Simulation summary

formula, case, method, remark, "orientationally averaged static dielectric constant, clamped cell", clamped out-of-plane dielectric constant of the film (static), mean optical dielectric constant, static dielectric constant along the long a axis at fixed strain, static dielectric constant along b at fixed strain, "static dielectric tensor component ε_33 at fixed strain, with 3 along the polar axis c"
polar orthorhombic HfO2 (space group 29) with cation-site Er at 6.25% and compensating O vacancies on 1.56% of the O sublattice, "film orientation (111), 0% biaxial strain, Hf30Er2O63 simulation cell, one quasi-random structure", r²SCAN, not checked against measurements, 21.6, 21.4, 4.65, 19.1, 23.2, 22.7